Relaxed structures from a DFT study of a Ga vacancy near the interface of Si3N4 on the polar faces of Al0.25Ga0.75N

They can include metastable forms and reference structures, such as a clean host or a free molecule. Learned potentials proposed many of the starting structures, and made any amorphous part.

A periodic cell (Al20Ga54H21N146Si50, charge -3), relaxed in HSE06:
291
Lattice="11.4786 0 0 -0.4415 11.4701 0 -0.3003 -0.2072 23.7841" pbc="T T T"
H 7.304 10.321 0.028
N 10.2 1.198 0.469
N 0.038 6.637 0.516
N 9.17 4.41 0.671
N 6.995 1.975 0.78
N 3.836 2.714 0.826
N 0.753 3.522 0.827
N 6.097 5.023 0.755
N 2.129 8.907 0.841
N 10.565 9.684 0.837
N 4.309 11.074 0.772
N 1.641 0.412 0.907
N 3.106 5.808 0.893
N 8.309 7.375 0.924
N 5.247 8.048 0.909
N 7.475 10.422 1.015
Ga 8.736 2.502 1.28
Al 9.256 10.971 1.348
Al 0.42 1.674 1.368
Ga 5.692 3.185 1.423
Ga 10.955 4.869 1.407
Ga 1.8 7.048 1.374
Ga 10.145 7.861 1.36
Al 0.847 10.197 1.438
Ga 6.541 0.281 1.453
Ga 3.354 0.896 1.457
Ga 2.593 4.111 1.485
Ga 7.835 5.575 1.463
Al 4.757 6.269 1.454
Ga 3.901 9.328 1.523
Ga 6.985 8.63 1.568
N 9.228 10.944 3.249
N 0.371 1.746 3.254
N 8.799 2.521 3.263
N 5.675 3.327 3.347
N 10.962 4.861 3.292
N 4.843 6.328 3.341
N 1.72 7.119 3.33
N 10.1 7.851 3.304
N 0.866 10.08 3.333
N 6.526 0.213 3.386
N 3.489 0.951 3.372
N 2.585 4.069 3.395
N 7.832 5.551 3.373
N 3.898 9.318 3.435
N 6.946 8.617 3.464
Ga 1.694 0.457 3.951
Ga 10.124 1.258 3.971
Ga 6.993 2.027 3.976
Ga 0.832 3.527 4.037
Ga 9.224 4.295 3.984
Al 6.083 5.057 3.986
Al 3.041 5.84 3.986
Ga -0.022 6.604 4.002
Ga 8.33 7.344 3.999
Al 5.206 8.06 4.047
Al 2.138 8.84 4.024
Ga 10.554 9.655 3.951
Ga 7.452 10.441 3.995
Ga 3.893 2.774 4.072
Ga 4.333 11.155 4.073
N 3.047 6.087 5.767
N 1.699 0.468 5.909
N 10.101 1.199 5.91
N 7.042 1.957 5.926
N 4.04 2.615 5.901
N 0.569 3.498 5.861
N 9.216 4.334 5.923
N 6.105 5.047 5.866
N -0.037 6.575 5.945
N 8.338 7.371 5.931
N 5.23 8.138 5.915
N 2.139 8.896 5.919
N 10.535 9.654 5.899
N 7.428 10.457 5.939
N 4.384 11.088 6.009
Al 6.546 0.223 6.533
Ga 0.419 1.793 6.549
Ga 8.8 2.509 6.512
Ga 5.642 3.253 6.537
Al 11.004 4.791 6.518
Ga 7.847 5.564 6.507
Ga 4.722 6.291 6.51
Al 1.744 7.085 6.487
Ga 10.123 7.871 6.537
Ga 6.976 8.651 6.514
Al 3.897 9.34 6.523
Ga 9.213 10.921 6.549
Ga 3.467 1.001 6.569
Ga 0.836 10.173 6.559
N 10.983 4.802 8.434
N 1.721 7.109 8.395
N 3.927 9.321 8.431
N 6.546 0.215 8.451
N 0.423 1.695 8.548
N 8.774 2.504 8.471
N 5.654 3.282 8.518
N 7.825 5.561 8.454
N 4.835 6.317 8.49
N 10.108 7.915 8.49
N 6.953 8.629 8.468
N 0.849 10.203 8.549
N 9.216 10.916 8.511
N 3.434 0.988 8.558
N 2.625 3.999 8.734
Ga 9.206 4.317 9.023
Al 6.098 5.033 9.047
Ga 3.012 5.775 9.047
Ga -0.027 6.598 9.02
Ga 8.318 7.36 9.017
Al 5.225 8.076 9.021
Ga 4.313 11.13 9.046
Ga 10.108 1.244 9.102
Ga 6.992 2.006 9.083
Al 3.889 2.778 9.088
Ga 0.884 3.529 9.081
Ga 2.154 8.852 9.102
Ga 7.434 10.408 9.078
Al 1.727 0.472 9.17
Ga 10.565 9.695 9.183
N 8.349 7.384 10.937
N 5.223 8.089 10.925
N 3.945 2.738 11.05
N 9.193 4.316 10.964
N 6.133 5.007 10.955
N -0.017 6.647 10.962
N 4.278 11.038 11.014
N 1.713 0.466 11.138
N 10.077 1.292 11.062
N 7.057 1.971 11.076
N 2.971 5.878 11.064
N 2.178 8.817 11.091
N 7.444 10.404 11.052
N 0.796 3.489 11.178
N 10.566 9.758 11.223
Ga 10.975 4.861 11.514
Ga 4.777 6.272 11.547
Ga 6.485 0.158 11.582
Al 8.798 2.578 11.572
Ga 5.697 3.233 11.631
Ga 7.862 5.62 11.572
Ga 10.104 7.901 11.599
Ga 6.986 8.596 11.562
Al 3.931 9.257 11.59
Ga 3.52 0.97 11.658
Al 0.353 1.721 11.664
Ga 2.604 4.064 11.701
Al 1.674 7.075 11.674
Ga 9.14 11.029 11.737
Ga 0.948 10.124 11.855
H 0.206 1.467 13.244
N 6.087 -0.05 13.409
H 3.968 1.185 13.365
N 8.944 2.946 13.388
N 10.788 5.21 13.46
N 8.075 5.771 13.5
N 5.008 6.099 13.461
N 9.981 7.821 13.503
N 6.971 8.274 13.461
N 2.941 4.266 13.643
N 1.379 7.165 13.56
N 4.049 8.678 13.563
N 5.57 3.153 13.729
N 8.999 0.01 13.82
N 1.579 9.84 13.831
H -0.02 4.544 13.862
Si 9.15 4.567 13.921
H 4.267 9.616 13.934
H 6.531 3.38 13.991
Si 8.387 7.409 14.002
Si 5.481 7.605 14.037
Si -0.227 6.844 14.11
Si 4.54 4.641 14.192
Si 5.478 1.306 14.349
H 0.429 2.644 14.289
Si 2.377 8.349 14.312
H 9.297 10.987 14.359
Si 6.93 11.204 14.49
Si 8.797 1.725 14.562
N 0.543 3.373 15.006
N 7.201 1.39 15.109
Si 2.166 3.897 15.099
Si 0.888 10.601 15.118
N 1.506 0.802 15.388
N 10.664 10.644 15.542
N 9.194 4.319 15.594
N 3.35 2.728 15.703
N 8.453 7.856 15.718
N 4.621 0.437 15.767
N 10.069 1.834 15.774
N 5.678 7.652 15.757
N 6.575 10.182 15.794
N 4.684 4.825 15.938
N -0.398 6.792 15.87
Si 10.603 3.452 16.012
N 2.796 8.047 16.013
Si -0.122 0.808 16.13
Si 3.007 1.169 16.147
H 9.049 5.117 16.195
N 1.931 5.243 16.247
Si 7.021 8.593 16.284
Si 9.796 7.584 16.747
Si 4.362 7.926 16.746
Si 4.517 3.334 16.822
N 1.276 10.026 16.762
Si 5.249 10.864 16.768
H 6.365 2.018 16.879
Si 3.428 5.385 17.043
Si 0.479 5.746 16.998
Si -0.374 10.204 17.159
Si 2.502 9.158 17.447
N 4.235 9.568 17.389
N 11.053 4.21 17.458
N 5.667 2.341 17.557
H 6.805 6.055 17.689
N 2.575 1.352 17.792
N 10.291 8.916 17.793
N -0.161 0.317 17.863
N 9.393 6.434 17.943
N 4.04 6.694 17.945
N 6.832 0.121 18.029
N 7.074 8.769 18.005
N 3.486 3.999 18.05
H 2.01 0.622 18.195
N 0.595 6.742 18.435
H 8.742 2.139 18.509
Si 7.922 5.995 18.646
Si 7.353 10.362 18.728
Si 2.665 2.729 18.793
Si 10.051 3.891 18.896
Si 5.889 1.283 18.996
N 9.638 2.21 18.979
N 8.345 4.43 19.188
Si 10.562 6.514 19.226
N 2.099 8.841 19.185
Si 10.355 0.688 19.285
N 8.964 10.674 19.355
Si 10.096 9.299 19.491
Si 6.492 8.127 19.567
Si 4.264 6.274 19.663
N 4.968 -0.062 19.802
N 1.291 3.029 19.818
Si 1.593 7.26 19.785
N 10.922 4.976 19.921
N 3.809 2.293 19.971
N 5.414 4.904 20.009
N 2.555 5.857 20.119
N 7.489 6.86 20.095
N 4.885 7.923 20.113
N 6.388 2.487 20.204
N 9.886 7.774 20.167
N 6.628 9.755 20.167
Si 7.099 4.054 20.29
N 2.13 0.318 20.358
N -0.035 9.891 20.436
Si 1.713 10.062 20.425
Si 1.112 4.654 20.467
Si 4.887 3.368 20.606
Si 3.764 0.732 20.655
Si 4.774 9.747 20.651
Si 1.121 1.6 20.909
H -0.39 10.707 20.95
N 10.982 0.933 20.998
Si 8.684 7.367 21.32
H 0.143 8.215 21.34
N 0.685 7.355 21.386
N 3.135 9.892 21.513
Si 7.252 10.093 21.77
N 8.367 0.273 22.026
N 7.344 4.317 22.021
N 0.758 4.826 22.17
N 9.535 6.023 22.198
N 8.188 8.74 22.158
N 5.521 10.151 22.244
N 4.065 0.94 22.325
N 4.507 3.639 22.256
H 7.576 0.803 22.408
Si 9.806 1.251 22.405
N 1.669 2.304 22.382
N 10.105 3.03 22.374
H 5.466 6.122 22.373
Si -0.176 6.237 22.504
Si 8.951 4.396 22.695
Si 5.762 4.74 22.801
Si 4.048 10.831 22.819
Si 3.421 2.411 22.904
Si 0.368 3.348 22.903
H 1.906 8.702 23.608
H 10.223 9.464 23.601
H 7.953 7.327 23.701
H 4.975 7.906 23.677

A periodic cell (Al20Ga54H21N146Si50, charge +4, net moment 1 μB), relaxed in HSE06:
291
Lattice="11.4786 0 0 -0.4415 11.4701 0 -0.3003 -0.2072 23.7841" pbc="T T T"
H 7.245 10.388 0.016
N 10.182 1.22 0.471
N 0.011 6.653 0.507
N 9.162 4.419 0.664
N 6.081 5.042 0.741
N 3.823 2.738 0.819
N 0.722 3.538 0.821
N 2.12 8.953 0.817
N 10.557 9.713 0.817
N 4.295 11.112 0.784
N 6.97 2.017 0.856
N 8.283 7.397 0.903
N 5.231 8.093 0.874
N 1.645 0.455 1.016
N 7.452 10.458 1.003
Ga 8.739 2.514 1.214
Al 0.373 1.692 1.335
N 3.069 5.836 1.278
Ga 1.698 7.147 1.284
Ga 10.109 7.893 1.292
Al 9.233 10.997 1.291
Ga 6.519 0.301 1.419
Ga 3.375 0.93 1.45
Ga 5.662 3.225 1.393
Ga 2.519 4.015 1.399
Ga 10.924 4.901 1.353
Ga 7.833 5.592 1.406
Al 4.84 6.321 1.368
Al 0.822 10.226 1.416
Ga 6.983 8.671 1.515
Ga 3.895 9.375 1.487
Al 3.034 5.873 3.214
N 9.211 10.956 3.225
N 0.332 1.779 3.26
N 8.776 2.536 3.253
N 10.943 4.882 3.277
N 7.816 5.568 3.348
N 4.849 6.37 3.343
N 10.084 7.87 3.274
N 0.849 10.107 3.335
N 6.507 0.228 3.381
N 3.488 1.038 3.449
N 5.617 3.354 3.397
N 2.536 4.081 3.412
N 1.699 7.168 3.366
N 6.931 8.641 3.437
N 3.881 9.358 3.427
Ga 1.671 0.485 3.878
Ga 10.076 1.257 3.917
Ga 6.983 2.035 3.888
Ga 0.763 3.55 3.893
Ga 9.188 4.304 3.912
Al 6.086 5.085 3.938
Ga -0.061 6.633 3.94
Ga 8.313 7.367 3.932
Ga 10.528 9.673 3.903
Ga 7.441 10.46 3.941
Ga 3.857 2.851 4.031
Al 5.204 8.112 3.977
Al 2.126 8.892 3.974
Ga 4.332 11.187 4.037
N 0.516 3.48 5.819
N 6.131 5.045 5.844
N 1.7 0.493 5.889
N 10.083 1.22 5.885
N 6.978 1.963 5.889
N 9.244 4.303 5.884
N -0.07 6.575 5.918
N 8.307 7.375 5.889
N 5.167 8.135 5.877
N 2.152 8.884 5.894
N 10.528 9.665 5.873
N 7.409 10.473 5.908
N 4.349 11.159 6.001
N 3.805 2.902 6.138
Al 6.543 0.22 6.539
Ga 8.77 2.494 6.504
Al 10.937 4.843 6.526
Ga 7.93 5.571 6.488
Ga 10.044 7.918 6.53
Ga 6.997 8.693 6.503
Al 3.884 9.385 6.538
Ga 9.194 10.921 6.541
Ga 3.426 0.934 6.633
Ga 0.363 1.702 6.556
Ga 5.79 3.278 6.583
Ga 5.13 6.416 6.623
Al 1.423 7.37 6.593
Ga 0.793 10.211 6.554
N 3.22 3.972 6.785
N 3.056 3.935 8.04
N 6.55 0.197 8.44
N 8.789 2.485 8.446
N 10.999 4.784 8.411
N 7.833 5.55 8.418
N 1.73 7.064 8.355
N 6.95 8.613 8.438
N 3.929 9.299 8.413
N 0.434 1.673 8.52
N 5.711 3.259 8.503
N 4.866 6.308 8.477
N 10.116 7.894 8.464
N 0.849 10.168 8.518
N 9.217 10.884 8.488
N 3.438 0.933 8.559
Ga 3.057 5.834 9.027
Ga 8.318 7.354 9.039
Ga 10.064 1.178 9.136
Ga 7.039 1.952 9.13
Al 4.04 2.61 9.12
Ga 9.161 4.295 9.053
Al 6.151 5 9.108
Ga -0.06 6.588 9.072
Al 5.243 8.109 9.075
Ga 7.437 10.39 9.114
Ga 4.347 11.083 9.105
Al 1.728 0.415 9.215
Ga 0.541 3.41 9.239
Ga 2.175 8.871 9.155
Ga 10.56 9.677 9.227
N 2.967 5.782 10.947
N 8.349 7.36 10.928
N 5.213 8.062 10.93
N 3.915 2.743 10.971
N 9.206 4.294 10.954
N 6.142 4.975 10.965
N -0.011 6.619 10.958
N 4.276 11.018 11.024
N 1.685 0.415 11.103
N 10.076 1.27 11.059
N 7.053 1.959 11.074
N 0.817 3.469 11.12
N 2.191 8.773 11.083
N 7.438 10.389 11.059
N 10.561 9.736 11.219
Ga 6.477 0.145 11.632
Al 8.798 2.559 11.612
Ga 10.956 4.865 11.586
Ga 7.87 5.608 11.625
Ga 4.789 6.246 11.57
Ga 10.097 7.888 11.635
Ga 6.992 8.575 11.597
Ga 3.474 0.929 11.731
Al 0.356 1.649 11.69
Ga 5.685 3.202 11.675
Al 1.68 7.037 11.686
Al 3.937 9.243 11.653
Ga 2.628 4.022 11.787
Ga 9.128 11.003 11.816
Ga 0.945 10.076 11.919
H 3.644 1.121 13.286
H 0.239 1.482 13.256
N 6.104 0.023 13.447
N 8.956 2.934 13.398
N 4.992 6.09 13.449
N 10.803 5.179 13.477
N 8.082 5.749 13.516
N 1.4 7.131 13.54
N 9.994 7.79 13.506
N 6.981 8.248 13.458
N 2.949 4.259 13.641
N 4.061 8.675 13.565
N 5.581 3.125 13.733
N 9.037 -0.017 13.815
N 1.57 9.807 13.815
H -0.017 4.51 13.919
H 6.548 3.388 13.956
Si 9.155 4.548 13.968
Si 8.398 7.395 14.036
H 4.264 9.6 13.977
Si -0.207 6.825 14.137
Si 5.488 7.595 14.06
Si 4.549 4.636 14.226
H 0.458 2.627 14.336
Si 2.385 8.323 14.332
H 9.335 10.967 14.385
Si 5.641 1.345 14.502
Si 6.97 11.179 14.51
Si 8.862 1.717 14.592
N 0.558 3.387 15.014
Si 2.178 3.896 15.132
Si 0.903 10.593 15.117
N 7.288 1.378 15.17
N 1.538 0.795 15.373
N 10.679 10.643 15.529
N 9.209 4.297 15.625
N 3.383 2.739 15.698
N 8.464 7.845 15.725
N 4.672 0.472 15.778
N 10.121 1.828 15.774
N 5.69 7.64 15.761
N 6.59 10.165 15.796
N 4.701 4.832 15.946
N -0.383 6.78 15.874
N 2.81 8.035 16.009
Si -0.081 0.795 16.146
Si 3.031 1.179 16.145
Si 10.63 3.447 16.052
H 9.033 5.078 16.242
N 1.949 5.251 16.244
Si 7.034 8.578 16.307
N 1.285 10.009 16.744
Si 9.808 7.574 16.761
Si 4.374 7.924 16.756
Si 5.272 10.857 16.791
Si 4.536 3.342 16.851
H 6.43 2.068 16.951
Si 0.497 5.743 17.016
Si 3.437 5.394 17.058
Si -0.365 10.185 17.152
N 4.241 9.57 17.379
N 11.082 4.21 17.485
Si 2.51 9.159 17.454
N 5.689 2.36 17.592
H 6.809 6.043 17.701
N 2.588 1.359 17.786
N 10.3 8.905 17.795
N -0.138 0.301 17.862
N 9.404 6.42 17.948
N 6.841 0.114 18.039
N 4.051 6.7 17.957
N 7.075 8.762 18.017
N 3.493 4.006 18.061
H 2.027 0.623 18.185
N 0.607 6.743 18.444
H 8.752 2.146 18.515
Si 7.93 5.99 18.655
Si 7.365 10.355 18.74
Si 2.666 2.732 18.794
Si 10.068 3.889 18.921
Si 5.905 1.271 19.015
N 9.654 2.207 18.979
N 8.36 4.427 19.209
Si 10.568 6.514 19.231
N 2.11 8.848 19.19
Si 10.36 0.677 19.266
N 8.974 10.667 19.356
Si 10.106 9.296 19.492
Si 6.492 8.12 19.574
Si 4.269 6.281 19.676
N 4.978 -0.071 19.823
N 1.298 3.033 19.831
Si 1.607 7.268 19.782
N 3.8 2.296 19.987
N 5.422 4.907 20.043
N 10.936 4.984 19.951
N 2.563 5.861 20.136
N 7.489 6.858 20.107
N 4.886 7.924 20.131
N 6.388 2.478 20.235
N 9.893 7.773 20.176
N 6.633 9.748 20.181
Si 7.099 4.047 20.281
N 2.134 0.317 20.362
Si 1.711 10.062 20.427
Si 1.138 4.665 20.461
N -0.03 9.885 20.45
Si 3.765 0.732 20.648
Si 4.887 3.366 20.604
Si 4.777 9.732 20.658
Si 1.123 1.597 20.897
N 10.984 0.937 20.997
H -0.39 10.697 20.965
Si 8.678 7.378 21.312
H 0.154 8.234 21.346
N 0.696 7.37 21.4
N 3.131 9.885 21.537
Si 7.258 10.081 21.772
N 8.366 0.273 22.013
N 7.337 4.319 22.028
H 7.544 0.851 22.209
N 0.786 4.839 22.194
N 9.53 6.027 22.209
N 8.191 8.732 22.202
N 4.062 0.945 22.333
Si 9.8 1.257 22.338
N 4.489 3.654 22.267
N 5.526 10.141 22.276
N 1.65 2.292 22.402
N 10.094 3.039 22.374
Si -0.19 6.241 22.439
H 5.443 6.155 22.399
Si 8.945 4.409 22.662
Si 5.761 4.754 22.747
Si 4.044 10.835 22.796
Si 3.409 2.413 22.864
Si 0.345 3.351 22.863
H 4.976 7.998 23.641
H 1.896 8.776 23.579
H 10.213 9.49 23.577
H 7.93 7.376 23.675

A periodic cell (Al20Ga54H21N146Si50, charge +1, net moment 4 μB), relaxed in HSE06:
291
Lattice="11.4786 0 0 -0.4415 11.4701 0 -0.3003 -0.2072 23.7841" pbc="T T T"
H 7.28 10.335 0.016
N 10.195 1.207 0.467
N 0.032 6.641 0.52
N 9.171 4.414 0.67
N 6.092 5.034 0.75
N 6.993 1.987 0.802
N 3.829 2.722 0.829
N 0.748 3.529 0.833
N 2.124 8.915 0.826
N 10.559 9.69 0.82
N 4.306 11.082 0.768
N 1.636 0.422 0.948
N 8.301 7.38 0.912
N 5.244 8.055 0.895
N 7.467 10.431 1.002
N 3.092 5.814 1.063
Ga 8.746 2.504 1.232
Al 0.399 1.679 1.336
Ga 1.763 7.079 1.349
Ga 10.133 7.868 1.322
Al 9.247 10.977 1.308
Ga 6.535 0.282 1.418
Ga 3.364 0.892 1.417
Ga 5.691 3.202 1.378
Ga 2.567 4.081 1.446
Ga 10.944 4.887 1.373
Ga 7.835 5.581 1.43
Al 4.787 6.283 1.433
Al 0.834 10.196 1.41
Ga 6.987 8.642 1.533
Ga 3.9 9.336 1.485
N 8.794 2.523 3.25
N 9.225 10.944 3.23
N 0.355 1.755 3.253
N 5.663 3.332 3.343
N 10.96 4.861 3.288
N 4.858 6.346 3.347
N 1.708 7.143 3.339
N 10.096 7.85 3.287
N 0.855 10.087 3.322
N 6.524 0.213 3.371
N 3.49 0.957 3.369
N 2.57 4.059 3.429
N 7.829 5.553 3.359
N 6.95 8.625 3.444
N 3.894 9.324 3.415
Al 3.049 5.865 3.781
Ga 1.684 0.452 3.897
Ga 10.096 1.245 3.93
Ga 6.999 2.021 3.914
Ga 3.903 2.762 3.944
Ga 0.789 3.526 3.91
Ga 9.202 4.295 3.938
Ga 10.542 9.654 3.92
Al 6.094 5.063 3.958
Ga -0.04 6.619 3.976
Ga 8.327 7.35 3.966
Al 5.222 8.088 4.003
Al 2.132 8.867 3.985
Ga 7.452 10.443 3.961
Ga 4.343 11.146 4.025
N 3.063 6.108 5.711
N 0.516 3.468 5.83
N 1.695 0.456 5.886
N 10.095 1.219 5.889
N 7.006 1.955 5.896
N 4.087 2.56 5.858
N 9.238 4.307 5.896
N 6.11 5.042 5.852
N -0.039 6.566 5.936
N 8.333 7.364 5.908
N 5.202 8.133 5.887
N 2.156 8.869 5.893
N 10.531 9.653 5.877
N 7.422 10.457 5.917
N 4.375 11.111 5.981
Al 6.55 0.211 6.531
Ga 8.775 2.498 6.512
Al 10.936 4.85 6.545
Ga 7.871 5.57 6.498
Ga 4.813 6.324 6.52
Al 1.679 7.136 6.499
Ga 10.1 7.885 6.534
Ga 6.981 8.652 6.504
Al 3.896 9.352 6.521
Ga 0.818 10.146 6.55
Ga 9.203 10.91 6.544
Ga 3.44 0.896 6.591
Ga 0.382 1.684 6.58
Ga 5.731 3.274 6.558
N 6.538 0.212 8.436
N 10.988 4.792 8.425
N 7.822 5.55 8.433
N 1.72 7.093 8.377
N 6.947 8.623 8.447
N 3.921 9.317 8.411
N 3.425 0.98 8.535
N 0.417 1.689 8.533
N 8.764 2.498 8.454
N 5.643 3.278 8.499
N 4.829 6.309 8.469
N 10.105 7.907 8.474
N 0.843 10.188 8.521
N 9.21 10.908 8.495
N 2.617 3.992 8.752
Ga 9.188 4.307 9.04
Ga -0.043 6.604 9.043
Ga 8.312 7.357 9.024
Al 5.228 8.088 9.034
Ga 10.08 1.222 9.121
Ga 6.996 1.986 9.104
Al 3.95 2.699 9.138
Al 6.108 5.028 9.069
Ga 3.031 5.859 9.099
Ga 2.153 8.861 9.119
Ga 7.428 10.403 9.094
Ga 4.322 11.112 9.078
Al 1.716 0.442 9.189
Ga 0.788 3.495 9.159
Ga 10.556 9.69 9.202
N 8.342 7.375 10.927
N 5.211 8.076 10.917
N 3.914 2.746 11.025
N 9.194 4.309 10.957
N 6.128 4.993 10.955
N 2.966 5.84 11.044
N -0.019 6.635 10.957
N 4.267 11.036 11.012
N 1.684 0.443 11.099
N 10.067 1.287 11.057
N 7.042 1.974 11.068
N 0.808 3.486 11.149
N 2.176 8.8 11.079
N 7.429 10.405 11.053
N 10.555 9.749 11.214
Ga 10.961 4.864 11.547
Ga 6.466 0.161 11.605
Al 8.789 2.574 11.589
Ga 7.861 5.616 11.595
Ga 4.787 6.266 11.573
Ga 10.094 7.896 11.614
Ga 6.982 8.589 11.573
Al 3.926 9.253 11.613
Ga 3.472 0.945 11.729
Al 0.348 1.692 11.667
Ga 5.68 3.222 11.656
Al 1.665 7.069 11.689
Ga 2.604 4.049 11.793
Ga 9.127 11.02 11.773
Ga 0.939 10.106 11.883
H 0.228 1.484 13.241
H 3.679 1.102 13.302
N 6.099 0.03 13.435
N 8.945 2.943 13.39
N 10.794 5.196 13.465
N 8.076 5.763 13.504
N 5.01 6.099 13.462
N 9.985 7.808 13.501
N 6.975 8.27 13.454
N 1.386 7.154 13.553
N 4.054 8.683 13.557
N 5.577 3.137 13.744
N 2.951 4.277 13.662
N 9.025 0 13.812
N 1.571 9.828 13.816
H -0.02 4.531 13.891
Si 9.151 4.562 13.943
H 6.545 3.395 13.964
Si 8.39 7.406 14.016
H 4.259 9.615 13.951
Si -0.22 6.838 14.124
Si 5.485 7.61 14.051
Si 4.549 4.65 14.227
H 0.454 2.644 14.318
Si 2.379 8.343 14.322
H 9.323 10.98 14.368
Si 5.624 1.354 14.477
Si 6.96 11.192 14.497
Si 8.85 1.725 14.576
N 0.556 3.391 15.012
Si 2.175 3.906 15.132
Si 0.9 10.606 15.114
N 7.274 1.388 15.162
N 1.533 0.807 15.381
N 10.676 10.655 15.532
N 9.204 4.312 15.607
N 3.373 2.747 15.711
N 8.46 7.854 15.718
N 4.666 0.48 15.777
N 10.108 1.838 15.771
N 5.686 7.656 15.758
N 6.587 10.179 15.792
N -0.39 6.789 15.871
Si 10.621 3.459 16.034
N 4.7 4.84 15.954
N 2.806 8.049 16.009
Si -0.09 0.81 16.141
Si 3.028 1.186 16.148
H 9.038 5.1 16.217
N 1.944 5.257 16.255
Si 7.032 8.59 16.296
N 1.283 10.023 16.748
Si 9.802 7.584 16.753
Si 4.37 7.934 16.751
Si 5.27 10.869 16.783
H 6.418 2.067 16.936
Si 4.532 3.35 16.85
Si 0.489 5.753 17.01
Si 3.435 5.4 17.06
Si -0.367 10.2 17.151
Si 2.508 9.166 17.45
N 4.24 9.581 17.379
N 11.07 4.218 17.473
N 5.688 2.367 17.587
H 6.809 6.054 17.698
N 2.59 1.363 17.791
N 10.297 8.917 17.79
N -0.143 0.315 17.862
N 9.401 6.433 17.946
N 6.842 0.125 18.035
N 4.048 6.709 17.955
N 7.078 8.773 18.009
N 3.492 4.013 18.065
H 2.03 0.627 18.192
N 0.602 6.751 18.442
H 8.746 2.149 18.524
Si 7.929 5.997 18.652
Si 7.366 10.365 18.733
Si 2.67 2.737 18.799
Si 10.063 3.896 18.91
Si 5.904 1.284 19.013
N 9.652 2.214 18.978
N 8.356 4.434 19.201
Si 10.567 6.519 19.23
N 2.108 8.851 19.186
Si 10.363 0.688 19.274
N 8.975 10.677 19.354
Si 10.106 9.303 19.489
Si 6.498 8.129 19.57
Si 4.27 6.285 19.674
N 4.979 -0.059 19.814
N 1.298 3.037 19.828
Si 1.602 7.271 19.786
N 10.932 4.985 19.937
N 3.809 2.301 19.985
N 5.422 4.912 20.031
N 2.561 5.867 20.129
N 7.494 6.865 20.102
N 4.891 7.931 20.123
N 6.393 2.489 20.228
N 9.894 7.78 20.171
N 6.637 9.757 20.171
Si 7.102 4.058 20.289
N 2.137 0.324 20.361
N -0.028 9.894 20.44
Si 1.716 10.068 20.424
Si 1.128 4.666 20.467
Si 4.892 3.373 20.61
Si 3.769 0.737 20.654
Si 4.783 9.744 20.651
Si 1.127 1.604 20.904
N 10.988 0.94 20.997
H -0.385 10.705 20.956
Si 8.687 7.379 21.317
H 0.149 8.23 21.346
N 0.694 7.369 21.398
N 3.139 9.894 21.52
Si 7.262 10.093 21.767
N 8.373 0.279 22.015
N 7.345 4.326 22.029
N 0.776 4.836 22.185
N 9.539 6.032 22.208
N 8.197 8.744 22.18
H 7.564 0.833 22.315
N 4.065 0.946 22.334
N 4.503 3.652 22.268
N 5.532 10.152 22.256
Si 9.809 1.258 22.365
N 1.663 2.301 22.396
N 10.107 3.039 22.38
H 5.46 6.149 22.387
Si -0.176 6.244 22.478
Si 8.954 4.41 22.678
Si 5.764 4.757 22.776
Si 4.052 10.832 22.799
Si 3.418 2.418 22.887
Si 0.364 3.354 22.888
H 1.896 8.709 23.59
H 10.208 9.463 23.582
H 7.948 7.341 23.687
H 4.979 7.916 23.661
